Computed values

r²SCAN predicts that a gallium vacancy near the interface of SiO2 with the two polar faces of GaN (GaN (000-1) N-face against SiO2, interface 2, 3.9 Å into GaN, site bonded to 4 N) (remark: one site in one model; a metastable level in HSE06; the defect moves or rebonds away from this site; not converged with the cell's size; an unsure charge correction; the same calculation in HSE06 missed its lab check) has a (+3/+2) charge transition level above the VBM of GaN of 0.62 eV.

r²SCAN on HSE06 geometries gives a tantalum-for-hafnium substitution complexed with nitrogen at an interstitial site in m-HfO2 (charge +1, spin 1/2, about C1 symmetry, nucleus: O with 1 N at 1.34 Å, 1 Ta at 2.03 Å and 2 Hf at 2.53 to 2.73 Å, part of the defect, 1.34 Å from the atom with the most spin) (remark: this charge is never the stable one; in a test radical the isotropic part was over 25% off the all-electron value) an isotropic ¹⁷O HFCC of -48.1 MHz and an axial component of the ¹⁷O hyperfine tensor, (A∥ − A_iso)/2 of -60.5 MHz.

r²SCAN on HSE06 geometries gives N on O's site next to Y on Ti's site in anatase TiO2 (space group I41/amd) (charge +1, spin 1/2, about Cs symmetry, nucleus: Y with 5 O at 2.12 to 2.26 Å and 1 N at 2.42 Å, part of the defect, 2.42 Å from the atom with the most spin) a spin density integrated over the atom's Voronoi cell of 0.004 electrons.

HSE06-D3(BJ)//r²SCAN+rVV10 gives the ligand transfer F* + HI → I* + HF, which hands I to a top Hf atom (originally bonded to 6 F) on HfF4(100) surface (1.52 nm^2 surface supercell) (remark: not checked against measurements) an energy of adsorption before the reaction step (negative if bound) of -0.62 eV, a net reaction energy including product desorption, relative to the separated reactants of 0.22 eV, a reaction energy to the adsorbed products, referenced to the separated reactants, excluding desorption of -0.17 eV and a reaction energy of the product desorption step of 0.39 eV.

LAK on r²SCAN geometries predicts that an In atom (neighbours O at 2.09, 2.13 and 2.15 Å; H at 2.02 Å; nearest metal Zn at 2.96 Å; 1.73 Å from the defect) with the most spin in its sphere at an O vacancy with one H 2.7 Å away (charge 0; as H on metal; the missing O was bonded to 3 In; the metals nearest to the vacant site are In at 1.7 Å, Zn at 2.4 Å, In at 2.5 Å, Zn at 2.5 Å and Zn at 3.2 Å) in amorphous indium-zinc oxide (2:1 In:Zn) (remark: a learned potential made the glass; the structure isn't a minimum in HSE06; it may ionize in a larger cell; this form is never the stable one in HSE06) has an atomic s spin population ρs in the PAW sphere of 0.115 electrons, a spin-up minus spin-down p occupancy of the atom's PAW sphere of 0.113 electrons and a d spin density integrated over the atom's PAW sphere of 0.000 electrons.

unimolecular rate theory on r²SCAN-D4//PBE0-D3(BJ) gives gaseous RhCl(CO)2 (p = 10 Pa, p(N2) = 100 Pa) (remark: the same calculation in ωB97M-V missed its lab check on main-group rates; faster routes may be missing) a decadic logarithm of the maximum total rate coefficient for single-step unimolecular decomposition in s⁻¹ at 100 °C of -15.9, a decadic logarithm of the maximum total rate coefficient for single-step unimolecular decomposition in s⁻¹ at 200 °C of -8.5, a decadic logarithm of the maximum total rate coefficient for single-step unimolecular decomposition in s⁻¹ at 300 °C of -3.8 and a decadic logarithm of the maximum total rate coefficient for single-step unimolecular decomposition in s⁻¹ at 400 °C of -0.5.

HISS gives a Ge dangling bond (backed by three Ge) near the interface of Al2O3 on Ge(001) (0.7 Å into the Ge from interface 1, the upper (001) face of Ge against Al2O3, total charge 0, reaction: Ge-H + H′2 → Ge-H′ + HH′) (remark: one path at one site in one model; an end point may not be fully relaxed; the path dips below its start; not checked against measurements) an E(initial) w.r.t. isolated passivated site (q = 0) + gas-phase H2 of 0.11 eV.

HISS gives Cr on Al's site in zinc-blende AlAs (space group F-43m) (net spin 3 μB at charge 0 and 4 μB at charge -1) (remark: from an extrapolated curve; such barriers missed their lab check, and real ones can be far lower) a classical hole-capture energy barrier from the crossing of the configuration-coordinate curves, initial charge -1 of 0.73 eV.

PBEsol on HSE06 geometries predicts that S on Si's site next to interstitial N in diamond cubic Si (space group Fd-3m) (charge 0, spin 1/2, about Cs symmetry, nucleus: Si with 1 N at 1.77 Å and 3 Si at 2.24 to 2.34 Å, 4.38 Å from the atom with the most spin) (remark: the cell is far too small for this state; the isotropic part lacks core polarization) has a ²⁹Si Fermi contact term of -42.3 MHz and a b(²⁹Si) (A∥ = a + 2b) of -0.98 MHz.

HISS predicts that defect complex of an oxygen vacancy and an added fluorine atom near the a-HfO2/a-Al2O3 heterointerface (depth in a-Al2O3 = 1.9 Å, relative to interface 1) (remark: one site in one model; a lower structure may be missing; not checked against measurements) has a binding energy of F relative to a free F atom (positive if bound), Fermi level at the VBM of amorphous HfO2 of 2.45 eV and a F binding energy with EF at midgap of a-HfO2 (free-atom reference, positive = bound) of 5.63 eV.

PBEsol on HSE06 geometries predicts that a tantalum-for-gallium substitution in cubic GaAs (charge +1, spin 1/2, about D2d symmetry, nucleus: Ga with 4 As at 2.45 Å, 8.02 Å from the atom with the most spin, mean of 8 alike) (remark: the isotropic part lacks core polarization) has a Fermi contact term for ⁶⁹Ga of 6.47 MHz and a b(⁶⁹Ga) (axial hf term, A∥ = a + 2b) of 0.30 MHz.

PBEsol on r²SCAN+rVV10 geometries predicts that an M-phase (P21/c) HfO2 (001) film with 6 layers of metal ions and vacuum on both sides ((2×1) slab cell, clean, 1 Be-for-Hf substitution and 1 V_O per 53 Å² surface unit cell, dopants at the slab centre) (remark: not checked against measurements; the doped film is only metastable) has a solution energy per beryllium atom from wurtzite BeO, releasing monoclinic HfO2 of 2.788 eV per Be and an absolute value of the change in the vacuum potential jump on dopant incorporation of 0.89 eV.

PBEsol ΔSCF on r²SCAN+rVV10 geometries predicts that a Cl atom (bonded to Cl) of intact adsorbed Cl2 on bare AlN (10-10) substrate (at a coverage of 1.08/nm²) (remark: its lab check passed, but had no case like this; at best metastable, as a reacted form is lower) has a Cl 2p3/2 core ionization energy (relative to the vacuum level of the surface with no adsorbate, calibrated using one experimental peak) of 202.39 eV.

HSE06 gives an Al vacancy near the interface of pseudomorphic Al0.25Ga0.75N on GaN(0001) (6.1 Å into the Al0.25Ga0.75N from interface 2, the N face, (000-1), of GaN against Al0.25Ga0.75N, at a site bonded to 4 N) (remark: one site in one model; a metastable level; the defect moves or rebonds away from this site; a broken-symmetry spin state; this method missed its lab check) a (+2/+1) charge transition level above the VBM of GaN of 0.94 eV, a CTL (+2/+1) depth below the GaN CBM of 2.27 eV, a (+2/+1) charge transition level above the VBM of Al0.25Ga0.75N of 1.21 eV and a CTL (+2/+1) depth below the Al0.25Ga0.75N CBM of 2.51 eV.

HSE06 gives C on Ge's site next to a vacancy of Ge in diamond-cubic Ge (space group Fd-3m) (in its lowest form at each charge) a ΔE^f (q = -2, EF = Ev, hydrostatic, ΔV/V0 = -1.5%) of -231 meV, a ΔE^f (q = -2, EF = Ev, hydrostatic, ΔV/V0 = +1.5%) of 206 meV, a formation energy shift for q = -2 at EF = EV under -2% in-plane biaxial strain on (001), energetically preferred orientation of -772 meV, a formation energy shift for q = -2 at EF = EV under +2% in-plane biaxial strain on (001), energetically preferred orientation of -113 meV, a change in defect formation energy at -1% strain under uniaxial stress along [110] for charge state -2, most favorable orientation, Fermi level at the VBM of -332 meV and a change in defect formation energy at +1% strain under uniaxial stress along [110] for charge state -2, most favorable orientation, Fermi level at the VBM of -52 meV.

LAK on r²SCAN geometries predicts that Cd-substituted AlSb (F-43m, Al-site dopant fraction 6.25%, dopant concentration 1.1×10²¹ cm⁻³) (without spin-orbit coupling, r2SCAN+rVV10 cell size and shape kept as before doping, periodically spaced neutral dopants) (remark: not checked against measurements) has a host-core-aligned shift of the valence band maximum (VBM) with doping of 0.186 eV, a VBM spectral weight of 89 %, a Cd character at the top of the valence band of 3.9 %, a doping-induced conduction band edge shift (aligned at the host cores) of 0.094 eV, a Bloch spectral weight of the CB edge of 98 % and a Cd character at the bottom of the conduction band of 2.2 %.

r²SCAN ΔSCF gives an O atom (bonded to 3 Hf at 1.99 to 2.31 Å; 2.7 Å from the defect's centre; 4.0 Å into the amorphous HfO2 from the electrode's outer plane) at interstitial O (1.9 Å into the amorphous HfO2 from the electrode's outer plane) in a stack of amorphous HfO2 film with TiN(001) top and bottom electrodes (remark: atoms' shifts narrowly missed their lab check; one small model of the interface; the stack has a lower, rebuilt form; includes a wider rearrangement of the stack; atoms move off their sites; the shift's zero is unsure by a few tenths of an eV) an O 1s binding energy shift with respect to the average in defect-free amorphous HfO2 at 3–5.5 Å from the metal of -0.68 eV.

rev-vdW-DF2 predicts that the reaction NiCp2* → Ni(cyclo[CCHCHCHCH])(Cp)* + H* on Ni/Si-terminated NiSi(111) precovered with 5.2 Cl per nm² (cell cross-section 1.54 nm^2) (remark: this method missed its lab check on clean surfaces' barriers; the layer rearranges into a higher form than its reference, and a lower one may exist; the search may have missed a lower arrangement of the layer; any barrier to entering the layer is left out) has a transition-state energy referenced to the vapor-phase reactant of -0.12 eV.

HSE06 gives a gallium-on-antimony antisite defect complexed with hydrogen at an interstitial site in zinc-blende GaSb (global-minimum configuration found for each charge state) (remark: not checked against measurements) a ΔE^f (q = -1, EF = Ev, hydrostatic, ΔV/V0 = -1.5%) of 14 meV, a ΔE^f (q = -1, EF = Ev, hydrostatic, ΔV/V0 = +1.5%) of -16 meV, a formation energy shift for q = -1 at EF = EV under -2% in-plane biaxial strain on (001), energetically preferred orientation of -65 meV, a formation energy shift for q = -1 at EF = EV under +2% in-plane biaxial strain on (001), energetically preferred orientation of -170 meV, a change in defect formation energy at -1% strain under uniaxial stress along [110] for charge state -1, most favorable orientation, Fermi level at the VBM of -62 meV and a change in defect formation energy at +1% strain under uniaxial stress along [110] for charge state -1, most favorable orientation, Fermi level at the VBM of -47 meV.

HSE06 on r²SCAN+rVV10 geometries predicts that a 6-layer stack of BN in Ab Bc Ca Bc Ca Ab stacking (sites lettered from the bottom, anions in capitals) (remark: not checked against measurements) has a difference in mean electrostatic potential at the atomic sites (layer 2 minus layer 1, counted from the bottom) of 134.7 mV, a difference in mean electrostatic potential at the atomic sites (layer 3 minus layer 2, counted from the bottom) of 115.6 mV, a difference in mean electrostatic potential at the atomic sites (layer 4 minus layer 3, counted from the bottom) of -111.5 mV, a difference in mean electrostatic potential at the atomic sites (layer 5 minus layer 4, counted from the bottom) of 113.2 mV and a difference in mean electrostatic potential at the atomic sites (layer 6 minus layer 5, counted from the bottom) of 90.3 mV.

harmonic transition-state theory on optB88-vdW//rev-vdW-DF2 predicts that the reaction Ru(hfac)2(CO)2* + O* → Ru(CF3C(O)CC(CF3)O)(hfac)(CO)2* + OH* on Ru(0001) precovered with 5.0 O per nm² (1.59 nm² cell, hfac: hexafluoroacetylacetonate) (remark: the same calculation in rev-vdW-DF2 missed its lab check on clean surfaces' barriers; may be too fast, as any rise to the separated fragments isn't counted) has a log10 of the site-normalized forward rate constant in s⁻¹ at unit coverages, 200 °C of -6.3, a log10 of the site-normalized forward rate constant in s⁻¹ at unit coverages, 300 °C of -2.9 and a log10 of the site-normalized forward rate constant in s⁻¹ at unit coverages, 400 °C of -0.4.

r²SCAN+rVV10 gives a parallel bilayer of H-WTe2 on PtS2 in AbC AbA stacking (site order bottom to top, uppercase = anion, coherently strained layers) (remark: not checked against measurements) a VBM at K relative to the vacuum level above of -4.871 eV, a fraction of the VBM probability density in layer 1 from the bottom of 2 %, a fraction of the VBM probability density in layer 2 from the bottom of 98 %, a lowest conduction-band energy referred to the vacuum above (at 0.46 of the way from the zone centre to M) of -4.307 eV, a fraction of the CBM state localized on layer 1 from the bottom of 92 % and a fraction of the CBM state localized on layer 2 from the bottom of 8 %.

PBEsol predicts that the band of the Si-O stretch of OH bonded to Hf and Si (mixed with the torsion of OH bonded to Si; 2 modes per cell) at the reacting site before the step Hf-O-H* + ZrCl4 → Hf-O-ZrCl3* + HCl (earlier: HfCl4 binds at O-H and loses Cl as HCl, then H2O replaces the grafted group's Cl with OH, releasing HCl (three times)) on (101)-oriented alpha-cristobalite SiO2 with 4.9 Q3 Si-OH surface sites per nm² (supercell cross-section 1.6 nm²) (remark: not checked against measurements) has an infrared intensity per cell for polarization perpendicular to the surface of 20 km/mol.

HSE06 gives a barium-for-aluminum substitution in zinc-blende AlP (space group F-43m) (chemical potentials referenced to the elemental phases) (remark: not checked against measurements) a defect formation energy with EF halfway between the VBM and CBM of 2.75 eV, a thermodynamically stable charge state at EF = E_VBM + Eg/2 of 0.00 e, an E_f(q = 0, EF = E_VBM) of 2.75 eV and an E_f(q = -1, EF = E_VBM) of 4.04 eV.